DFT (r2SCAN) gives Ir2 Mn1 in No. 8 a spectral bandwidth of optical hyperbolicity of 0.00 eV, a chroma √(a*² + b*²) of 2, a color coordinate L* of 84, an a* (CIE 1976 L*a*b*) of 0.00, a b* component in CIE L*a*b* color space of 2 and a smallest eigenvalue of the plasma frequency tensor of 2.05 eV. r2SCAN+rVV10 predicts that Ge1 Ni1 Sc1 in No. 62 has a spectral bandwidth of optical hyperbolicity of 0.00 eV, a chroma √(a*² + b*²) of 3, a color coordinate L* of 73, an a* (CIE 1976 L*a*b*) of 2, a b* component in CIE L*a*b* color space of 2 and a smallest eigenvalue of the plasma frequency tensor of 2.87 eV.